Calculated properties

Within rev-vdW-DF2, IBrCl₂ [#2] is found to have an E_f of -0.2 eV atom⁻¹.
Within DFT-PBEsol, Ir3ZnIn2 [P-3m1] is found to have an E_f of -0.1 eV atom⁻¹.
AsSeI [P212121] was studied in r²SCAN+rVV10, where its E_f equals -0.2 eV atom⁻¹.
Within DFT-PBEsol, Ag₂Li₄Te₃ [#164] is found to have an E_f of -0.7 eV atom⁻¹.